DFT results

The reaction Si-O + HF → Si-F + H-O of one molecule with one Si-O bond in borophosphosilicate glass with three B and two P to 14 Si (modelled as Si28B6P4O75) (at one 1.62 Å bond picked as typical, with the attacked Si bonded to 4 O, and the leaving O to 2 Si at an angle of 143° to the bond) was studied in r²SCAN+rVV10 (remark: this method missed its lab check on reaction energies; the glass is a bond-switching model), where its Gibbs energy of reaction Δ$_{r}$G (25 °C, all partial pressures 1 bar) equals 0.42 eV, its Gibbs energy of reaction Δ$_{r}$G (400 °C, all partial pressures 1 bar) equals 0.97 eV and its Gibbs energy of reaction Δ$_{r}$G (900 °C, all partial pressures 1 bar) equals 1.68 eV.
An O atom (neighbours Ga at 1.89 Å (which has 4 O), Ga at 1.98 Å (4 O), Ga at 1.98 Å (4 O), In at 2.57 Å (5 O); 2.51 Å from the defect) at an O vacancy (charge +2; the missing O was bonded to 2 In and 1 Ga; nearest metals Ga at 2.2 Å, In at 2.5 Å, In at 2.6 Å, Ga at 3.1 Å and In at 3.4 Å) in amorphous oxide with a metal composition of In:Ga:Zn = 1:4:1 was studied in LAK ΔSCF on r²SCAN geometries (remark: not checked against measurements; a learned potential made the glass; without the cell's charged background, about 0.2 eV higher per unit of positive charge), where its O 1s binding energy relative to the average for oxygen in the defect-free film equals 1.25 eV.
Within r²SCAN-D4//ωB97X-D3(BJ), the gas-phase ion-pair dissociation e⁻ + GeS$_{2}$ → GeS⁺ + S⁻ + e⁻ (remark: not checked against measurements) is found to have a 0 K thermochemical limit for the reaction of 10.75 eV.
An O atom (bonded to 1 In and 3 Zn at 1.93 to 2.27 Å) in amorphous InZnO_x (In/Zn = 1/2) (defect-free, quenched sample 2) was studied in r²SCAN (remark: such values missed their lab check; a learned potential made the glass), where its ¹⁷O NMR quadrupolar coupling parameter C_Q equals 2.21 MHz and its asymmetry parameter η of the electric field gradient tensor equals 0.78.
Zr3Cu2Zn (space group Fd-3m) (r2SCAN structure) was studied in PBEsol + Boltzmann transport with a constant mean free path (remark: the same calculation in r2SCAN missed its lab check), where its ordinary Hall coefficient R$_{0}$ in the weak-field limit at 295 K (negative for electron-like carriers) equals -0.296 ×10⁻¹⁰ m³/C.
Within rev-vdW-DF2, a 5-layer stack of WSe2 in AbA BcB CbC BcB AbA stacking (sites lettered from the bottom, anions in capitals) (remark: not checked against measurements) is found to have a vertical distance between the adjacent surface atomic planes of layers 1 and 2, counted from the bottom of 3.185 Å, a vertical distance between the adjacent surface atomic planes of layers 2 and 3, counted from the bottom of 3.177 Å, a vertical distance between the adjacent surface atomic planes of layers 3 and 4, counted from the bottom of 3.177 Å and a vertical distance between the adjacent surface atomic planes of layers 4 and 5, counted from the bottom of 3.185 Å.
An aluminum-for-silicon substitution paired with a fluorine-for-oxygen substitution (Al$_\text{Si}$–F$_\text{O}$) in α-quartz O$_{2}$Si (space group P3$_{2}$21) (charge 0, C1 symmetry) was studied in PBEsol at r²SCAN's lattice, where its average distance between the defect Al atom and 3 neighboring O atoms equals 1.700 Å and its bond length r(F–Si) in the defect centre equals 1.664 Å.
Within optB88-vdW//rev-vdW-DF2, *CHCCHCHCCH + *O → *CHCCHCHCC + *OH on Mo(111) (remark: not checked against measurements) is found to have a ΔE$_{rxn}$ (species adsorbed separately) of 0.34 eV.
Within r²SCAN, rock salt AlN with Er on 8.33% of the cation sites (stress-free, one quasi-random Al44Er4N48 cell) (remark: not checked against measurements) is found to have an a lattice parameter of 4.133 Å.
Within r²SCAN, an O atom (bonded to 3 Ga; 2.53 Å from the defect) at interstitial H (charge +1; as a hydroxyl; nearest metals Ga at 2.6 Å, In at 2.6 Å, Zn at 2.6 Å, Zn at 2.9 Å and Ga at 3.2 Å) in amorphous InGaZnO4 (remark: such values missed their lab check; a learned potential made the glass; includes a lasting rearrangement of the glass) is found to have a ¹⁷O NMR quadrupolar coupling parameter C_Q of 6.15 MHz and an asymmetry parameter η of the electric field gradient tensor of 0.14.
Within r²SCAN ΔSCF on r²SCAN+rVV10 geometries, a Cl atom (in ClMoO2; bonded to Mo; accepting an H bond from O) of the adsorbed product of the step O-H* + MoO2Cl2 → O-MoO2Cl* + HCl on OH-terminated m-ZrO$_{2}$(001) (7.5 bridging OH nm⁻²) (coverage 0.93 per nm²) (remark: its lab check passed, but had no case like this; the product may have lower forms) is found to have a BE(Cl 2p3/2) relative to E$_{vac}$ of the surface prior to adsorption (single-line experimental calibration) of 203.51 eV.
Within optB88-vdW//rev-vdW-DF2, the reaction TiCp2* → Ti(Cp)* + (Cp)* on Si-terminated C54-TiSi2(111) (remark: this method puts whole depositions too far uphill; the surface itself rearranges) is found to have a ΔE$_{rxn}$ (species adsorbed separately) of -0.81 eV.
Cu (space group Fm-3m) (in uniaxial strain normal to (100), lateral lattice held) was studied in r²SCAN (remark: past the first instability in r2SCAN), where its relative change in volume ΔV/V$_{0}$ under 18% tensile strain equals 18.0 %, its relative change in volume ΔV/V$_{0}$ under 21% tensile strain equals 21.0 %, its relative change in volume ΔV/V$_{0}$ under 21.8% tensile strain equals 21.8 %, its relative change in volume ΔV/V$_{0}$ under 22.5% tensile strain equals 22.5 %, its relative change in volume ΔV/V$_{0}$ under 24% tensile strain equals 24.0 % and its relative change in volume ΔV/V$_{0}$ under 27% tensile strain equals 27.0 %.
the aqueous cleavage of the Si-Si bond of SiF2-Si on an edge of a ten-atom cage cut from silicon and capped with H, as on a (100) face (a cluster model of silicon) by HF2⁻ (3 further explicit waters, etchant at 1 mol/L, associative path) was studied in ωB97M-V/SMD//B3LYP-D4 (remark: this method missed its lab check; rough, as its top isn't a saddle), where its gas-phase electronic contribution to the activation free energy at 25 °C equals 12.9 kJ/mol, its contribution of implicit solvation to the free energy of activation at 25 °C equals 35.1 kJ/mol, its contribution of the zero-point energy change to the free energy of activation at 25 °C equals -5.5 kJ/mol, its thermal enthalpy correction to ΔG‡ (excluding ZPE) at 25 °C equals 0.3 kJ/mol and its activation entropy term −TΔS‡ at 25 °C equals -3.1 kJ/mol.
Within r²SCAN, the recoil ejection of NH2 from the surface of amorphous Si2N2O with 1.7 NH2, 3.4 OH and 3.4 NH per nm² (kick along the outward normal to the group NH2 as a whole, which has 1 N-Si bond to the surface and whose N lies 0.66 Å below the highest atom, 1.18 nm² cell at 0 K) (remark: a learned potential made the glass) is found to have an initial length of the N–Si bond to the surface of 1.71 Å, a mean N-H bond length within the group (before the kick) of 1.01 Å, a total QTAIM charge of the group prior to recoil of -0.76 e, an atoms-in-molecules (AIM) charge on the kicked N before the impulse of -1.63 e and a mean Bader charge ⟨q_Si⟩ of its bonding partners before the recoil of 3.16 e.
Within scalar-relativistic ωB97M-V, a free pair of neutral rubidium and ruthenium atoms (lowest electronic state found, relative to the separate atoms) (remark: not checked against measurements) is found to have an E$_{int}$ at R = 1.3 Å of 48.90 eV, an E$_{int}$ at R = 1.4 Å of 31.40 eV, an E$_{int}$ at R = 1.5 Å of 19.65 eV, an E$_{int}$ at R = 1.6 Å of 12.01 eV, an E$_{int}$ at R = 1.8 Å of 4.003 eV and an E$_{int}$ at R = 2 Å of 1.022 eV.